Simulation summary

| Formula | Symmetry | Case | Functional | Result |
|---|---|---|---|---|
| RuPd₃Ir₂Si₃ (ruthenium palladium iridium silicide) | Imm2, No. 44 | - | GGA-PBEsol | DOS within ~0.4 eV of E_F 0.679 states/eV per atom; ΔE relative to the Amm2 configuration 0.946 meV/atom |
| Ir-Co-Al compound Ir₄CoAl₅ | P4/mmm, No. 123 | -1.2% biaxial strain in the (001) plane | SevenNet-0 (machine-learned potential) | energy difference ΔE with respect to the unstrained lattice 0.696 meV/atom; mean in-plane stress σ_∥ (positive = tensile) -0.773 GPa |